Calculated properties

Compound  Case  Theory  Remark  Result
aqueous reaction in which the HO2⁻ anion oxidizes the germanium–tin bond of the GeSn model cluster GeF3-SnH3  3 further explicit waters, etchant at 1 mol/L, multistep oxidation  ωB97M-V/SMD//B3LYP-D4  this method missed its lab check  Gibbs energy of the fourth intermediate relative to the separated reactants (with the bond broken and nothing in its place, 25 °C) -49.3 kJ/mol; relative free energy of the product complex (PC) at 25 °C, with the sum of the isolated reactants set to zero -419.9 kJ/mol
H3PO4-mediated Si–N bond cleavage in the Si(NHSiH3)(NH2)2-NH2 cluster model of SiN_x in water  3 further explicit waters, etchant at 1 mol/L, associative path  ωB97M-V/C-PCM//B3LYP-D4  this method missed its lab check  Gibbs free energy change from the separated reactants to the fourth intermediate (an adduct) at 25 °C -30.3 kJ/mol; relative Gibbs energy of intermediate 5 (adduct, 25 °C, separated reactants = 0) -91.1 kJ/mol